Calculated properties

Calculations on a C atom (bonded to 2 O and C) of intact adsorbed acetic acid on bare (100)-oriented copper surface (surface coverage 0.99 nm⁻²) with r²SCAN ΔSCF on r²SCAN+rVV10 geometries (remark: not checked against measurements) yield a C 1s CLS (reference: C bonded to 2 O and C in AcOH gas, adsorbate-free surface WF added) of -2.82 eV, a C 1s core-level shift in the initial-state approximation (referenced to C bonded to 2 O and C in gas-phase AcOH, with the pre-adsorption work function added) of 1.42 eV and a final-state part of ΔBE(C 1s) vs. C bonded to 2 O and C in AcOH(g) (work function Φ of the adsorbate-free surface added) of -4.24 eV.
With PBEsol ΔSCF on r²SCAN+rVV10 geometries, we obtain for a C atom (in C8H12Pt; bonded to 3 H and Pt; C-Pt 2.00 Å) of reacted Pt(MeCp)Me3 (split into C9H15Pt (on N and Si) and H (on N)) on pristine β-Si3N4(0001) (surface coverage 0.67 nm⁻²) (remark: not checked against measurements; the surface is metastable, as it has a lower form; other products may be lower) a core-level C 1s binding-energy shift (relative to C bonded to 3 H and Pt in gaseous Pt(MeCp)Me3) of 1.05 eV.
Calculations on a C atom (in C6H18N3Ti; bonded to 3 H and N; one of 6 alike) of reacted Ti(NMe2)4 (split into C6H18N3Ti (on O and Zn) and C2H6N (on Ga)) on bare a-InGaZnO4 (surface coverage 0.86 nm⁻²) with r²SCAN ΔSCF on r²SCAN+rVV10 geometries (remark: not checked against measurements; one small patch, and a learned potential made the glass; other products may be lower) yield a carbon 1s core-level binding-energy shift relative to C bonded to 3 H and N in gaseous Ti[N(CH3)2]4, mean of 8 atoms of this kind of 1.00 eV, an initial-state part of the C 1s shift (relative to C bonded to 3 H and N in gaseous Ti(NMe2)4, a mean over 8 such atoms) of 2.02 eV and a final-state (screening) part of the C 1s shift (relative to C bonded to 3 H and N in gaseous Ti(NMe2)4, a mean over 8 such atoms) of -1.02 eV.
With HSE06 ΔSCF on r²SCAN+rVV10 geometries, we obtain for a C atom (in C6H18N3Zr; bonded to 3 H and N; C-N 1.46 Å) of reacted Zr(NMe2)4 (split into C6H18N3Zr (on O and Zr) and C2H6N (on Zr)) on bare monoclinic ZrO2(-111) (coverage 0.75 per nm²) (remark: not checked against measurements; other products may be lower) a C 1s BE shift relative to the average over 8 C atoms with 3 H and one N neighbor in free Zr(NMe2)4 molecules of -0.93 eV.
Calculations on the carbon–boron complex (C_N–B_N) in hexagonal boron nitride (at the measured lattice, charge +1, atom: C with 4 B at 1.47 to 1.71 Å, part of the defect) with HSE06 ΔSCF on r²SCAN geometries (remark: such values missed their lab check) yield a C 1s core-level shift with respect to C_N in the -1 charge state of 5.93 eV.
With CCSD(T) with a fixed core hole on r²SCAN+rVV10 geometries, we obtain for a C atom (bonded to 2 H, O and C) of gaseous butanol (BuOH) (isolated, in vacuum) a C 1s CLS relative to C coordinated to 4 H in an isolated CH4 molecule of 1.25 eV.
With PBEsol ΔSCF on r²SCAN+rVV10 geometries, we obtain for a C atom (bonded to O and 2 C, and to Ni of the surface; one of 2 alike) of intact adsorbed hexafluoroacetylacetone (enol) on clean (110)-oriented NiAl surface (surface coverage 1.08 nm⁻²) (remark: not checked against measurements) a core-level C 1s binding-energy shift (relative to C bonded to O and 2 C in gaseous Hhfac, a mean over 2 such atoms, after adding the adsorbate-free surface's work function) of -3.50 eV.
Calculations on a C atom (bonded to O and 2 C) of gaseous acetone (isolated, in vacuum) with CCSD(T) with a fixed core hole on r²SCAN+rVV10 geometries yield a C 1s CLS relative to C coordinated to 4 H in an isolated CH4 molecule of 2.89 eV.
With RPBE ΔSCF on r²SCAN+rVV10 geometries, we obtain for a C atom (in C2H5; bonded to 3 H and C, and to Ta of the surface) of reacted ZnEt2 (split into C2H5Zn (on Ta) and C2H5 (on Ta)) on bare (110)-oriented tantalum surface (surface coverage 0.81 nm⁻²) (remark: not checked against measurements; other products may be lower) a C 1s core-level shift vs. C bonded to 3 H and C in gaseous DEZ (adsorbate-free surface work function added) of -0.69 eV.
With HSE06 ΔSCF on r²SCAN+rVV10 geometries, we obtain for a C atom (in C6H15O3Ti; bonded to H, O and 2 C; one of 2 alike) of the adsorbed product of the step O-Ti(OiPr)3* + H2O → O-Ti(OH)(OiPr)2* + iPrOH (earlier: Ti(OiPr)4 binds at O-H and loses OiPr as iPrOH) on monoclinic HfO2(-111) hydroxylated to 2.3 bridged and 2.3 terminal OH groups/nm² (surface coverage 0.76 nm⁻²) (remark: not checked against measurements; the product may have lower forms) a core-level C 1s binding-energy shift (relative to C bonded to H, O and 2 C in gaseous Ti(OiPr)4) of -0.44 eV.
With PBEsol ΔSCF on HSE06 geometries, we obtain for a C atom (bonded to 1 C at 1.55 Å and 3 Si at 1.93 to 1.96 Å; bonded to the added C; 1.1 Å into the 4H-SiC from the interface) at interstitial C (charge 0; 0.9 Å into the 4H-SiC from the interface) in a stack of SiO2 on (1-100) 4H-SiC (remark: atoms' shifts narrowly missed their lab check; one small model of the interface; includes a wider rearrangement of the stack; atoms move off their sites) a C 1s core-level shift relative to the mean binding energy inside defect-free 4H-SiC of 0.92 eV, a C 1s binding energy shift due to initial-state effects, relative to the line averaged over the 4H-SiC interior before the defect is introduced of 0.89 eV and a C 1s binding energy shift due to final-state effects, relative to the average inside the 4H-SiC with the defect absent of 0.03 eV.
With PBEsol ΔSCF on r²SCAN+rVV10 geometries, we obtain for a C atom (bonded to H and 2 C; one of 3 alike) of intact adsorbed pyridine on bare hexagonal La2O3(0001) (coverage 0.83 per nm²) (remark: not checked against measurements; a little less sure, as it converged slowly) a ΔBE(C 1s) relative to C bonded to H and 2 C in gas-phase pyridine, 3-atom average of -0.55 eV.
Calculations on a C atom (in a molecule with no bond to the surface; bonded to 3 H and C) of intact adsorbed Si(nPr)(OMe)3 on SiO2(101) (α-cristobalite, OSiMe3: 2.4 nm⁻², OH: 2.4 nm⁻²) (surface coverage 0.61 nm⁻²) with HSE06 ΔSCF on r²SCAN+rVV10 geometries (remark: not checked against measurements; one of several forms of this termination) yield a core-level C 1s binding-energy shift (relative to C bonded to 3 H and C in gaseous Si(nPr)(OMe)3) of -0.32 eV.
Calculations on a C atom (bonded to O and 2 C, and to O of the surface) of intact adsorbed acetylacetone (enol) on hydroxylated wurtzite ZnO(0001), with 5.6 bridging OH per nm² (coverage 0.92 per nm²) with r²SCAN ΔSCF on r²SCAN+rVV10 geometries (remark: not checked against measurements; the slab has an unscreened polarization field; at best metastable, as a reacted form is lower; a bond of the surface opens) yield an EB(C 1s) − EB(C 1s of Hacac gas, site bonded to O and 2 C with heavy atoms at 1.31, 1.38 and 1.49 Å) of -1.84 eV, an initial-state part of the C 1s shift (relative to C bonded to O and 2 C in gaseous Hacac, 1.31, 1.38 and 1.49 Å from its heavy neighbours) of -0.65 eV and a final-state (screening) part of the C 1s shift (relative to C bonded to O and 2 C in gaseous Hacac, 1.31, 1.38 and 1.49 Å from its heavy neighbours) of -1.19 eV.
With r²SCAN ΔSCF, we obtain for Ga on Si's site next to interstitial C in 4H-SiC [P63mc] (4H polytype, charge +1, on the Si site with 4 C at 1.89 to 1.90 Å and the C site with 4 Si at 1.89 Å, atom: C with 1 C at 1.25 Å, 1 Si at 1.80 Å and 1 Ga at 2.07 Å, part of the defect) (remark: such values missed their lab check; less sure, as charge may have moved towards the hole) a C 1s binding energy minus its site-averaged value in the defect-free lattice of 1.96 eV and a final-state relaxation contribution to the C 1s BE shift from the perfect-lattice C site average of -0.48 eV.
Calculations on a C atom (bonded to H and 2 C, and to Ta of the surface; C-C 1.45 to 1.46 Å, C-surface Ta 2.36 Å; one of 2 alike) of intact adsorbed CoCp2 on bare, distorted (100) surface of cubic TaN (surface coverage 0.65 nm⁻²) with PBEsol ΔSCF on r²SCAN+rVV10 geometries (remark: not checked against measurements; the thin slab distorts; the surface is metastable, as it has a lower form; partly dissociated, with a bond stretched by over 18%; the slab is probably too thin, so it may be 0.4 eV off) yield a work-function-corrected C 1s binding energy shift vs. C with 4 bonded H neighbours in CH4 vapour (Φ of the adsorbate-free surface added) of -3.22 eV.
With RPBE ΔSCF on r²SCAN+rVV10 geometries, we obtain for a C atom (in C10H10Co2O4; bonded to O and 2 Co, and to Ir of the surface) of reacted dicobalt hexacarbonyl tert-butylacetylene (split into C10H10Co2O4 (on Ir), CO (on Ir and O) and CO2 (with O from the slab, with no bond to the surface)) on 0.25 ML O(fcc)/Ir(111)-(2×2) (surface coverage 0.98 nm⁻²) (remark: not checked against measurements; other products may be lower) a core-level C 1s binding-energy shift (relative to C bonded to O and Co in gaseous CCTBA, a mean over 6 such atoms, after adding the adsorbate-free surface's work function) of -2.07 eV.
Calculations on a C atom (bonded to 2 H, N and C; C-N 1.47 Å, C-C 1.52 Å; one of 5 alike) of intact adsorbed Hf(NEt2)4 on bare (110)-oriented molybdenum surface (surface coverage 0.65 nm⁻²) with RPBE ΔSCF on r²SCAN+rVV10 geometries (remark: not checked against measurements) yield a core-level C 1s binding-energy shift (relative to C bonded to 2 H, N and C in gaseous Hf(NEt2)4, a mean over 8 such atoms, after adding the adsorbate-free surface's work function) of -0.51 eV.
Calculations on a C atom (bonded to H and 2 C; one of 3 alike) of intact adsorbed Pt(MeCp)Me3 on bare TiN(100) (coverage 0.86 per nm²) with r²SCAN ΔSCF on r²SCAN+rVV10 geometries (remark: not checked against measurements; partly dissociated, with a bond stretched by over 18%) yield a core-level C 1s binding-energy shift (relative to C bonded to H, 2 C and Pt in gaseous Pt(MeCp)Me3, a mean over 3 such atoms, after adding the adsorbate-free surface's work function) of -2.86 eV, an initial-state part of the C 1s shift (relative to C bonded to H, 2 C and Pt in gaseous Pt(MeCp)Me3, a mean over 3 such atoms, after adding the adsorbate-free surface's work function) of -1.20 eV and a final-state (screening) part of the C 1s shift (relative to C bonded to H, 2 C and Pt in gaseous Pt(MeCp)Me3, a mean over 3 such atoms, after adding the adsorbate-free surface's work function) of -1.66 eV.
With r²SCAN ΔSCF on r²SCAN+rVV10 geometries, we obtain for a C atom (bonded to H and 2 C; C-C 1.39 to 1.40 Å) of adsorbed HfCp(NMe2)3 (with a ligand detached from its metal) on bare AlN(10-10) (coverage 0.59 per nm²) (remark: not checked against measurements; partly dissociated, with a bond stretched by over 18%; at best metastable, as a reacted form is lower) a C 1s XPS chemical shift vs. C bonded to H, 2 C and Hf in the free HfCp(NMe2)3 molecule of -0.72 eV, an initial-state part of the C 1s shift (relative to C bonded to H, 2 C and Hf in gaseous HfCp(NMe2)3) of 0.29 eV and a C 1s final-state (relaxation) shift relative to C bonded to H, 2 C and Hf in gas-phase CpHf(NMe2)3 of -1.01 eV.
Calculations on a C atom (in C4H10Ga; bonded to 2 H, C and Ga; C-C 1.54 Å, C-Ga 1.97 Å) of the adsorbed product of the step O-H* + GaEt3 → O-GaEt2* + C2H6 on hydroxyl-terminated beta-Ga2O3 (010) surface carrying 5.8 OH/nm² at terminal sites and 5.8 OH/nm² at bridging sites (surface coverage 0.73 nm⁻²) with r²SCAN ΔSCF on r²SCAN+rVV10 geometries (remark: not checked against measurements; the product may have lower forms) yield a C 1s binding energy shift referenced to C bonded to 2 H, C and Ga in gaseous triethylgallium of -1.01 eV, an initial-state component of the C 1s BE shift referenced to C with 2 H, C and Ga neighbors in gaseous Ga(C2H5)3 of 0.10 eV and a final-state (screening) part of the C 1s shift (relative to C bonded to 2 H, C and Ga in gaseous GaEt3) of -1.11 eV.
With PBEsol ΔSCF on r²SCAN+rVV10 geometries, we obtain for a C atom (bonded to 3 H and Al; one of 2 alike) of intact adsorbed AlMe2Cl on hydroxyl-covered anatase TiO2(001) with a terminal OH density of 4.7 × 10¹⁴ cm⁻² (surface coverage 0.78 nm⁻²) (remark: not checked against measurements; the real surface's full reconstruction is left out; at best metastable, as a reacted form is lower) a ΔBE(C 1s) vs. C bonded to 3 H and Al in AlMe2Cl(g) of -1.54 eV.
Calculations on a C atom (in C4F6; bonded to F and 2 C, and to Ge of the surface) of reacted hexafluorobutadiene (inserted into a surface Ge-Si bond) on OH/H-terminated Si0.5Ge0.5(100) (OH on Si and H on Ge of each dimer, alternating sides along the row) (surface coverage 0.82 nm⁻²) with r²SCAN ΔSCF on r²SCAN+rVV10 geometries (remark: not checked against measurements; one random arrangement of the alloy; other products may be lower) yield a shift in C 1s binding energy relative to the C with 2 C and F neighbours in gaseous C4F6 of -2.55 eV, an initial-state part of the C 1s shift (relative to C bonded to 2 C and F in gaseous C4F6) of -0.05 eV and a final-state (screening) part of the C 1s shift (relative to C bonded to 2 C and F in gaseous C4F6) of -2.50 eV.
With RPBE ΔSCF on r²SCAN+rVV10 geometries, we obtain for a C atom (in a molecule with no bond to the surface; bonded to H and 2 C; one of 5 alike) of intact adsorbed benzaldehyde on Ru(0001)-(1×1)-H with H in all fcc hollows (surface coverage 0.99 nm⁻²) (remark: not checked against measurements; a charge-transfer final state, so the main line may lie higher) a core-level C 1s binding-energy shift (relative to C bonded to H and 2 C in gaseous benzaldehyde, a mean over 5 such atoms, after adding the adsorbate-free surface's work function) of -1.78 eV.